Computed values

ScZrCo2 (No. 225); r²SCAN; maximum on-site magnetic moment 1.30 μB; volume magnetization μ_0M 0.22 T; unsigned degree of spin polarisation at E_F 50 %; E(lowest non-FM order) − E(FM) 74 meV per magnetic atom
RbNaMn2N2 (P4/nmm); r²SCAN; maximum on-site magnetic moment 2.75 μB; volume magnetization μ_0M 0.00 T; unsigned degree of spin polarisation at E_F 0.0 %; E(lowest non-FM order) − E(FM) -188 meV per magnetic atom